amorphous SiO2 with 4.1 OH per nm², reaction Mo(CO)6 → Mo(CO)5* + CO at a full inhibitor layer of (dimethylamino)dimethyl(octyl)silane (bound by SiMe2(nOct)(NMe2) + H* → SiC10H23* + C2H7N; 2.8 per nm²), 1.45 nm² cell / r2SCAN+rVV10 (remark: an unconfirmed saddle; one patch of a glass that a learned potential made; the slab has a lower form) / dTS(Mo–O), reacting atoms 2.67 Å / dTS(Mo–C), reacting atoms 3.07 Å
clean (0001) facet of Ru, reaction MoO2Cl2 → MoOCl2* + O* at a full inhibitor layer of butanal (bound by butanal → C4H7O* + ½ H2; 3.8 per nm²), 1.57 nm² of surface per supercell / r2SCAN+rVV10 (remark: an unconfirmed saddle; the inhibitors move aside, over an unknown barrier) / dTS(Mo–O), reacting atoms 2.56 Å / dTS(Mo–Ru), reacting atoms 2.39 Å / dTS(O–Ru), reacting atoms 2.08 Å